Calculated properties

* Ag2 Ge1 Hg1 S2 Te2 (No. 42), neutral vacant germanium site (Va_{Ge}), 32-site supercell: r2SCAN D(E) averaged from about 0.4 eV below to about 0.4 eV above E_F 0.388 states/eV per atom